| compound | case | theory | vibrational frequency of P in the fixed host (lowest of three modes) [cm⁻¹] | vibrational frequency of P in the fixed host (middle of three modes) [cm⁻¹] | vibrational frequency of P in the fixed host (highest of three modes) [cm⁻¹] |
|---|---|---|---|---|---|
| P* on Nb(110) | 1.6 P atoms/nm², most stable site | rev-vdW-DF2 | 132 | 267 | 299 |